crystal  case  functional  remark  ground-state Si partial charge from intrinsic atomic orbitals [e]
a-Al₂O₃/a-SiO₂ stack  Si atom (bonded to 4 O at 1.60 to 1.62 Å; 3.4 Å from the defect's centre; 4.1 Å into the amorphous SiO2 from the interface) at interstitial H (charge +1; 3.3 Å into the amorphous SiO2 from the interface) in a stack  HSE06  one small model of the interface  1.85
SiO₂/Si(001)  Si atom (bonded to 3 Si at 2.32 to 2.43 Å; 0.0 Å from the defect's centre; 0.8 Å into the Si from the interface) at a Si dangling bond (backed by three Si) (charge 0; spin moment 1 μB; 0.8 Å into the Si from the interface) in a stack  HSE06  one small model of the interface  -0.03
fully strained Si₀.₅Ge₀.₅ on Si(001)  Si atom (bonded to 2 Si at 2.36 Å and 1 Ge at 2.47 Å; 2.1 Å from the defect's centre; 0.7 Å into the Si from the interface) at a Ge vacancy (charge -1; spin moment 1 μB; 0.7 Å into the Si0.5Ge0.5 from the interface) in a stack  HSE06  one small model of the interface; includes a wider rearrangement of the stack; atoms move off their sites  -0.12
SiO₂ on Si₀.₇₅Ge₀.₂₅(110) pseudomorphic to Si  Si atom (bonded to 1 H at 1.51 Å, 1 O at 1.72 Å and 3 Si at 2.36 to 2.45 Å; bonded to the added H; 0.4 Å into the Si0.75Ge0.25 from the interface) at interstitial H (charge -1; 0.1 Å into the Si0.75Ge0.25 from the interface) in a stack  HSE06  one small model of the interface  0.48
HfO2/SiO2 on Si0.75Ge0.25(001) strained to Si  Si atom (bonded to 1 Cl at 2.08 Å, 2 Ge at 2.34 Å and 1 Si at 2.46 Å; bonded to the added Cl; 0.8 Å into the Si0.75Ge0.25 from the Si0.75Ge0.25/SiO2 interface at the channel's lower face) at a Si dangling bond (backed by two Ge and one Si) with added Cl (charge 0; 0.1 Å into the Si0.75Ge0.25 from the Si0.75Ge0.25/SiO2 interface at the channel's lower face) in a stack  HSE06  one small model of the interface; the alloy is an ordered stand-in  0.29